diamond cubic Si (Fd-3m), As on Si's site next to C on Si's site, charge -1, C3v symmetry by RPBE at r2SCAN's lattice → C–Si separation averaged over 3 neighbours of the defect's carbon atom (64-site supercell, single-k-point sampling) 1.888 angstrom